First-principles data

With rSCAN, we obtain for TaNb3Mo2 in P-3m1 (remark: doubtful: it includes the strain energy of another functional's geometry) a mixing enthalpy with respect to Pm-3m TaNb and Pm-3m NbMo of 10.32 meV/atom.